Simulation summary

r²SCAN predicts that a BeCd3S4(100) slab (I-42m) (5.6 Å thick layer) has an ionization energy of 6.0 eV.
HISS gives a trigonal lithium hexafluorozirconate(10-11) slab (9.5 Å thick layer) an ionization energy of 12.3 eV.
r2SCAN+D3(BJ)-ATM predicts that a sheet of InGeS3 has an ionization energy of 6.6 eV.
HSE gives a Rb2TeAt6(101) slab (I4/m) (20.2 Å thick layer) an ionization energy of 5.9 eV.
HISS+SOC predicts that a CdSiN2(110) slab (I-42d) (10.1 Å thick layer) has an ionization energy of 6.6 eV.
MS2 predicts that the (10-10) surface of Rb2NaRhCl6 (P-3m1) (12.0 Å film) has an ionization energy of 5.6 eV.
TASK gives a two-dimensional structure of CuAlTe2 (copper aluminum telluride) (Pm) (1 ML) an ionization energy of 4.7 eV.
GGA-PBEsol gives an In2Al2NP3(11-20) slab (P3m1) (5.8 Å thick layer) an ionization energy of 5.4 eV.
GGA-PBEsol gives a Zn3SSeTe(100) slab (Imm2) (6.0 Å thick layer) an ionization energy of 5.3 eV.
GGA-PBEsol gives the (10-10) facet of PbSe (lead(II) selenide) (P6_3/mmc) (10.9 Å thick layer) an ionization energy of 4.5 eV.
HISS predicts that a CdHg4S2Se3(100) slab (Imm2) (8.5 Å thick layer) has an ionization energy of 6.3 eV.
HSE predicts that a Rb2Te5(110) slab (C2/m) (20.2 Å thick layer) has an ionization energy of 3.9 eV.
HSEsol gives a Ge2Sb2SeTe4(010) slab (Cm) (8.9 Å thick layer) an ionization energy of 5.0 eV.
GGA-PBEsol gives a Cs4IrO4(010) slab (C2/m) (6.7 Å thick layer) an ionization energy of 1.3 eV.
WC gives the (100) surface of In5AsSb4 (I-4) (10.2 Å film) (remark: doubtful: the cells may differ in a second way, such as a distortion that only some of them made, so their differences needn't come from the stated change) an ionization energy of 4.7 eV.
HSE gives the (010) surface of AgSbSe (Pnma) (4.3 Å film) an ionization energy of 5.3 eV.
HSE predicts that a BeZnTe2(110) slab (I-42d) (4.1 Å thick layer) has an ionization energy of 6.1 eV.
GGA-PBEsol gives an In5N3P2(11-20) slab (R3m) (7.5 Å thick layer) an ionization energy of 5.2 eV.
mTASK predicts that the (001) facet of InAs (indium(III) arsenide) (P4_2/mnm) (10.8 Å thick layer) has an ionization energy of 4.9 eV. As measured, InAs (F-43m) has an ionisation energy of 5.3 eV (photoemission threshold).
DFT-LDA gives the (010) surface of SnBiSe3 (P21/m) (8.1 Å film) an ionization energy of 5.2 eV.
HSE gives the (100) surface of Mg2CdZn2S5 (I-4m2) (7.8 Å film) an ionization energy of 6.7 eV.
GGA-PBEsol gives a La2WN4(010) slab (Fddd) (13.3 Å thick layer) an ionization energy of 4.1 eV.
N12-SX predicts that a LaTlSSe(11-20) slab (R3m) (4.3 Å thick layer) has an ionization energy of 5.2 eV.
HSE predicts that a Ti2GeO6(010) slab (C2/c) (12.3 Å thick layer) has an ionization energy of 7.6 eV.